Compound  Symmetry  Theory  Energy of mixing from CoNi and CoPd in the P-6m2 structure [meV/atom]
Co2NiPd  Pmm2, #25  EAM (force field)  19.86